Q: What does r²SCAN give for Si solute atom at the Σ9 (114) symmetric tilt grain boundary about the [1-10] axis in body-centred cubic W (most energetically favourable interstice, solute density of one atom per 0.85 nm²) (remark: this method missed its lab check)?
A: The segregation energy from substitutional solution in bulk tungsten (negative when the solute is bound) is -1.17 eV.